Simulation summary

[harmonic transition-state theory on rev-vdW-DF2] dissociation of adsorbed Co(CH2CHCH2)(CO)3 into adsorbed Co(CH2CHCH)(CO)3 and H on the Co/Si-terminated CoSi(100) surface (remark: this method missed its lab check on barriers): log10 k_fwd (s⁻¹) at 200 °C = 9.0, log10 k_fwd (s⁻¹) at 300 °C = 9.9, log10 k_fwd (s⁻¹) at 400 °C = 10.5, log10(k_rev/s⁻¹) at 300 °C, per site at unit coverages = 6.3, base-10 logarithm of the reactive sticking coefficient at 300 °C = 0.0
[harmonic transition-state theory on r2SCAN+rVV10//rev-vdW-DF2] dissociation of adsorbed CH3NHCH into adsorbed CH3NHC and H on the Al/Co-terminated CoAl(110) surface (remark: the same calculation in rev-vdW-DF2 missed its lab check on barriers; the saddle is mainly another motion than the bond's breaking; the slab's lower magnetic state isn't used): log10 k_fwd (s⁻¹) at 200 °C = 9.5, log10 k_fwd (s⁻¹) at 300 °C = 10.2, log10 k_fwd (s⁻¹) at 400 °C = 10.7, log10(k_rev/s⁻¹) at 300 °C, per site at unit coverages = -1.1
[harmonic transition-state theory on RPBE//rev-vdW-DF2] the reaction ScCp2Cl* + Al(CH3)2Cl* → ScCp2* + Al(CH3)2Cl2* on Al/Sc-terminated Al3Sc(111) (remark: the path may rise further; only an estimate, as no saddle converged; further bonds break past the saddle): 200 °C forward rate constant per site at unit coverages, log10(k/s⁻¹) = 3.0, 300 °C forward rate constant per site at unit coverages, log10(k/s⁻¹) = 4.7, 400 °C forward rate constant per site at unit coverages, log10(k/s⁻¹) = 5.9, log10(k_rev/s⁻¹) at 300 °C, per site at unit coverages = 10.5
[harmonic transition-state theory on RPBE//rev-vdW-DF2] the reaction SiH2F2* → SiH2F* + F* on Si/Ti-terminated C54-TiSi2(131) (axes a < b < c): log10 k_fwd (s⁻¹) at 200 °C = 10.5, log10 k_fwd (s⁻¹) at 300 °C = 10.9, log10 k_fwd (s⁻¹) at 400 °C = 11.1, log10(k_rev/s⁻¹) at 300 °C, per site at unit coverages = 1.5, base-10 logarithm of the reactive sticking coefficient at 300 °C = -1.3
[harmonic transition-state theory on optB88-vdW//rev-vdW-DF2] the reaction Al(Me-amd)(CH3)2* → Al(Me-amd)(CH3)* + CH3* on Al-terminated θ-CuAl2(001), Me-amd: N,N'-dimethylacetamidinate (remark: the same calculation in rev-vdW-DF2 missed its lab check on barriers; no saddle, as the path falls straight to the products): log10 k_fwd (s⁻¹) at 200 °C = 7.1, log10 k_fwd (s⁻¹) at 300 °C = 7.8, log10 k_fwd (s⁻¹) at 400 °C = 8.4, log10(k_rev/s⁻¹) at 300 °C, per site at unit coverages = 6.1, base-10 logarithm of the reactive sticking coefficient at 300 °C = 0.0
[harmonic transition-state theory on r2SCAN+rVV10//rev-vdW-DF2] CH3CH2CH2* dissociation to CH3CHCH2* + H* at the (111) surface of rhodium (remark: the same calculation in rev-vdW-DF2 missed its lab check on barriers; the slab's lower magnetic state isn't used): log10 k_fwd (s⁻¹) at 200 °C = 11.5, log10 k_fwd (s⁻¹) at 300 °C = 11.8, log10 k_fwd (s⁻¹) at 400 °C = 12.0, log10(k_rev/s⁻¹) at 300 °C, per site at unit coverages = 6.7
[harmonic transition-state theory on r2SCAN+rVV10//rev-vdW-DF2] the reaction SiBr4* → SiBr3* + Br* on Si-terminated ZrSi2(021) (axes c < a < b) (remark: the same calculation in rev-vdW-DF2 missed its lab check on barriers): log10 k_fwd (s⁻¹) at 200 °C = 10.2, log10 k_fwd (s⁻¹) at 300 °C = 10.7, log10 k_fwd (s⁻¹) at 400 °C = 11.0, log10(k_rev/s⁻¹) at 300 °C, per site at unit coverages = -7.2, base-10 logarithm of the reactive sticking coefficient at 300 °C = -1.9
[harmonic transition-state theory on r2SCAN+rVV10//rev-vdW-DF2] dissociation of adsorbed cyclo[C(C(C)(CH2))CHCHC(CH2)CHCH] into cyclo[C(C(C)(CH))CHCHC(CH2)CHCH]* and H* on Ru(0001) (remark: the same calculation in rev-vdW-DF2 missed its lab check on barriers): log10 k_fwd (s⁻¹) at 200 °C = 7.6, log10 k_fwd (s⁻¹) at 300 °C = 8.6, log10 k_fwd (s⁻¹) at 400 °C = 9.3, log10(k_rev/s⁻¹) at 300 °C, per site at unit coverages = 7.8